- fluorinated wurtzite ZnO(10-10) with 11.9 F per nm², surface Zn atom (bonded to 2 F and O, and to S of the adsorbate; 0.2 Å below the adsorbate-free surface's top heavy atom) beside intact adsorbed EtSH, surface concentration Γ = 0.75 nm⁻²: r2SCAN on r2SCAN+rVV10 geometries (remark: the surface is metastable, as it has a lower form; a bond of the surface opens) Bader charge on Zn in the ground state 1.30 e, Bader charge of Zn with the core hole (hole charge included) 1.87 e